Simulation summary

α-cristobalite SiO2(101) with 4.9 × 10¹⁴ F atoms per cm², ligand transfer F* + SiBr(CH3)3 → Br* + SiF(CH3)3, which hands Br to a top Si atom (originally bonded to 3 O and 1 F), simulation cell with a 1.63 nm² cross-section parallel to the surface | r²SCAN+rVV10 | ZPE correction to the activation energy from the adsorbed state: -0.01 eV | zero-point contribution to the energy of the transition state above the separated reactants: 0.01 eV | ΔZPE of adsorption before reaction: 0.03 eV | reaction ZPE change, ΔZPE_rxn (separated products minus separated reactants): -0.02 eV
Si(100)-(2×1):H (one H per dimer atom), reaction Si-H* + SiH2(NMe2)2 → Si-SiH2(NMe2)* + HNMe2 (ligand exchange on a hydrogen-ended surface), calculated in a cell of 1.18 square nanometers | r²SCAN+rVV10 | ZPE correction to the activation energy relative to the adsorbed state: 0.12 eV | zero-point correction to ETS − E(separated reactants): 0.13 eV | zero-point correction to the adsorption energy of the unreacted molecule: 0.01 eV | ΔZPVE from isolated reactants to isolated products: 0.06 eV
hydroxylated monoclinic HfO2(-111) surface bearing 2.3 terminal OH and 2.3 bridging OH per nm², reaction O-SiH(NMe2)2* + H2O → O-SiH(NMe2)(OH)* + HNMe2 (co-reactant's ligand exchange; following O-H* + SiH(NMe2)3 → O-SiH(NMe2)2* + HNMe2; the grafted Si is bonded to one O of the surface), calculated in a cell of 1.31 square nanometers | r²SCAN+rVV10 | ZPE correction to the activation energy relative to the adsorbed state: -0.06 eV | zero-point correction to ETS − E(separated reactants): 0.06 eV | zero-point correction to the adsorption energy of the unreacted molecule: 0.12 eV | ΔZPVE from isolated reactants to isolated products: 0.11 eV
Ge(100)-(2×1):I with one I per dimer atom, etch step (*Ge)2(*GeI)GeI + H2O(g) → (*Ge)2(*GeI)Ge(OH) + HI(g) (H2O replacing I), computational cell spanning 1.28 nm² in the surface plane | r²SCAN+rVV10 | zero-point energy correction to the barrier relative to the adsorbed reactant: -0.02 eV | zero-point energy difference, transition state minus isolated reactants: 0.04 eV | ΔZPE for reactant adsorption: 0.06 eV | zero-point correction ΔE_ZPE to the energy of reaction from isolated reactants to isolated products: -0.09 eV
β-Si3N4(0001) with 6.0 × 10¹⁴ NH2/cm² and 6.0 × 10¹⁴ NH/cm², etch step (*N)2(*NH)SiBr + H2O(g) → (*N)2(*NH)Si(OH) + HBr(g) (H2O replacing Br), computational cell spanning 1.50 nm² in the surface plane | r²SCAN+rVV10 (remark: the saddle may be that of another motion) | zero-point energy correction to the barrier relative to the adsorbed reactant: -0.06 eV | zero-point energy difference, transition state minus isolated reactants: 0.04 eV
fluorinated wurtzite ZnO (10-10) surface with an F coverage of 11.9 nm⁻², ligand transfer F* + TiBr4 → Br* + TiFBr3, which hands Br to a top Zn atom (originally bonded to 4 F and 1 O), simulation cell with a 1.34 nm² cross-section parallel to the surface | r²SCAN+rVV10 (remark: a ligand has nearly transferred in the adsorbed state; the surface is metastable, as it has a lower form) | ZPE correction to the activation energy from the adsorbed state: -0.04 eV | ΔZPE of adsorption before reaction: 0.05 eV
otherwise clean InAs(110) surface, reaction C2H5* + H* → C2H6(g) (recombinative desorption) at two top atoms that face each other across a trough (In-C2H5 and As-H), cell cross-section 1.57 nm² parallel to the surface | r²SCAN+rVV10 | ZPE correction to the barrier: -0.06 eV | zero-point energy correction to the reaction energy to the separated products: 0.08 eV
hydroxylated α-Al2O3(0001), with 15.3 bridging OH per nm², reaction O-H* + O-TaCl4* → (O)2TaCl3* + HCl (later ligand exchange; following O-H* + TaCl5 → O-TaCl4* + HCl; the grafted Ta is bonded to one O and two OH of the surface), 1.37 nm² cell | r²SCAN+rVV10 | ZPE correction to the barrier: -0.12 eV | zero-point energy correction to the reaction energy to the separated products: -0.17 eV
bare InP(110), reaction N2H4 → NHNH2* + H* (dissociative adsorption), 1.47 nm² cell | r²SCAN+rVV10 | ZPE correction to the activation barrier, relative to the adsorbed state: -0.18 eV | zero-point vibrational contribution to the energy of the activated complex, relative to the separated reactants: -0.11 eV | zero-point correction to E_ads before reaction: 0.07 eV | ZPE(product) − ZPE(separated reactants): -0.06 eV